diamond cubic silicon (Fd-3m), pair made of zinc on a lattice site and a carbon interstitial defect (Zn(Si)–Cᵢ), charge -1, spin 1/2, about C2v symmetry, nucleus: Si with 1 C at 1.80 Å and 3 Si at 2.33 to 2.46 Å, 1.8 Å from the atom with the most spin, mean of 2 alike; HSE (remark: a lower, rearranged state exists; the isotropic part lacks core polarization); smallest-magnitude principal value of the ²⁹Si hyperfine tensor: 31.5 MHz; median-magnitude eigenvalue of A(²⁹Si): 32.8 MHz; ²⁹Si principal hyperfine coupling constant of largest magnitude: 34.1 MHz
4H-silicon carbide (P6₃mc), tungsten interstitial defect (Wᵢ), 4H polytype, charge +1, spin 1/2, about C3v symmetry, nucleus: Si with 4 C at 1.88 to 1.89 Å, 3.67 Å from the atom with the most spin, mean of 3 alike; HSE (remark: the isotropic part lacks core polarization); smallest-magnitude principal value of the ²⁹Si hyperfine tensor: -12.7 MHz; median-magnitude eigenvalue of A(²⁹Si): -12.9 MHz; ²⁹Si principal hyperfine coupling constant of largest magnitude: -16.4 MHz